Computed values

Task: estimate the HSE06 result for a near-interfacial As vacancy in the Al2O3/GaAs(001) heterostructure (Ga-terminated substrate) (1.7 Å deep in GaAs, measured from interface 1 (upper cation-terminated (001) face of GaAs against Al2O3), 4 Ga neighbours) (remark: one site in one model; the defect moves or rebonds away from this site; this method missed its lab check).
Answer: isotropic HFCC (75As) of the atom with the largest spin population, charge state -2 188.0 MHz